Compound	Case	Theory	Remark	Result
splitting of chemisorbed SiH3I into adsorbed SiH2I and a hydrogen adatom on Si-terminated CoSi2(111)	-	optB88-vdW//rev-vdW-DF2	the same calculation in rev-vdW-DF2 missed its lab check; the saddle is mainly another motion than the bond's breaking	reaction barrier measured from the adsorbed reactant 0.38 eV; apparent activation energy relative to the gas-phase reactant -0.07 eV
*HCOO → *CO2 + *H on Ir(111) predosed with fluorine to 13.6 atoms nm⁻²	1.03 nm² cell	r2SCAN+rVV10//rev-vdW-DF2	the same calculation in rev-vdW-DF2 missed its lab check on clean surfaces' barriers; the barrier may be too high, as the path starts above the reactants' lowest state; the saddle is mainly another motion than the bond's breaking; it binds differently on the clean surface	coverage-induced shift of the transition-state energy from its clean-surface value, both relative to the gas phase 0.49 eV